crystal	symmetry	system	method	result
MnV2ZrO6	R3, no. 146	Cd dopant on a vanadium site (site 1 of 2), substituted fraction x = 1/8	AM05	total magnetization of the cell 7 μ_B; largest local spin magnetic moment μ_spin 4.401 μ_B
La2CoIr3	R-3m, no. 166	-	HSE06	V/N 18.0 Å3/atom